Computed values

tetragonal Ba$_3$Hf$_4$HgO$_{12}$ [I4/mmm] by HSE06 → net magnetic moment μ 0.0 μB/atom
orthorhombic HfMoTi [Imma] by PBE → net magnetic moment μ 0.0 μB/atom
rhombohedral Cl$_2$S$_3$V$_4$ [R3m] by r²SCAN → net magnetic moment μ 0.0 μB/atom
YIrB [I41md] by r²SCAN → net magnetic moment μ 0.0 μB/atom
monoclinic AlFeK$_2$O$_4$ [Pc] by r2SCAN+U → net magnetic moment μ 0.0 μB/atom
CsCuZrTe3 [Cmcm] by r2SCAN+rVV10 → net magnetic moment μ 0.0 μB/atom
rhombohedral Ca$_2$IrO$_6$Pb [R3] by r²SCAN (remark: the magnetic order is undecided) → net magnetic moment μ 0.0 μB/atom
NaLi2BeAlS4 [C2] by r2SCANh → net magnetic moment μ 0.0 μB/atom
Na2ReCl6 [R-3] by r2SCAN+rVV10 → net magnetic moment μ 0.0 μB/atom
MnTlAs [P4/mmm] by r²SCAN → net magnetic moment μ 0.0 μB/atom
orthorhombic LaH(CN$_2$) [Cmcm] by r2SCAN+rVV10 → net magnetic moment μ 0.0 μB/atom
orthorhombic BaBiLi [Pnma] by PBE → net magnetic moment μ 0.0 μB/atom
tetragonal AgTe$_2$Tl [I-42d] by r²SCAN → net magnetic moment μ 0.0 μB/atom
BiCuSe2 [Pnma] by r2SCAN+D4 → net magnetic moment μ 0.0 μB/atom
orthorhombic AgCs$_2$F$_6$ [Cmc2$_1$] by r2SCAN+rVV10 (remark: the magnetic order is undecided) → net magnetic moment μ 0.0 μB/atom
orthorhombic As$_2$Ba$_2$Mn [Ibam] by PBE → net magnetic moment μ 0.0 μB/atom
hexagonal N$_2$TaU [P6$_3$/mmc] by r²SCAN → net magnetic moment μ 0.0 μB/atom
monoclinic C$_6$F$_9$PSb$_2$ [Pm] by r2SCAN+rVV10 → net magnetic moment μ 0.0 μB/atom
monoclinic Fe$_2$O$_{12}$Y$_5$ [C2] by r2SCAN+U → net magnetic moment μ 0.4 μB/atom
rhombohedral B$_2$Ir$_5$Y$_2$ [R-3m] by PBE → net magnetic moment μ 0.0 μB/atom
tetragonal CoGa$_5$Zr [P4/mmm] by r²SCAN → net magnetic moment μ 0.0 μB/atom
tetragonal CaN$_2$Nb [P4/nmm] by r²SCAN → net magnetic moment μ 0.0 μB/atom
Cs4PtI2 [Fd-3m] by PBE → net magnetic moment μ 0.0 μB/atom
orthorhombic Br$_2$Cl$_2$CuK$_2$ [Cmmm] by r2SCAN+rVV10 → net magnetic moment μ 0.0 μB/atom